With r2SCAN on HSE06 geometries, we obtain for Sc on Hf's site next to interstitial Li in monoclinic HfO2 in P21/c (charge +1, spin 1/2, about C1 symmetry, nucleus: Sc with 7 O at 2.04 to 2.27 Å and 1 Li at 2.43 Å, part of the defect, 2.19 Å from the atom with the most spin) (remark: not checked against measurements) a quadrupole coupling eQVzz/h of ⁴⁵Sc of 8.56 MHz.

With r2SCAN on HSE06 geometries, we obtain for C on O's site next to Sc on Zr's site in monoclinic ZrO2 in P21/c (charge +1, spin 1, on the O site with 3 Zr at a mean 2.09 Å, about C1 symmetry, nucleus: Sc with 6 O at 2.03 to 2.22 Å and 1 C at 2.37 Å, part of the defect, 2.37 Å from the atom with the most spin) (remark: not checked against measurements; the sign means little, as η is near 1) a quadrupole coupling eQVzz/h of ⁴⁵Sc of 15.4 MHz.

With HSE06, we obtain for O$_{i}$-Sc$_{Si}$ in 4H-SiC (4H polytype, charge 0, spin 1/2, on the quasi-cubic site of Si, about Cs symmetry, nucleus: Sc with 1 O at 2.03 Å and 5 C at 2.08 to 2.77 Å, part of the defect, 2.42 Å from the atom with the most spin) (remark: not checked against measurements) a quadrupole coupling eQVzz/h of ⁴⁵Sc of -40.7 MHz and a field-gradient asymmetry η of 0.43.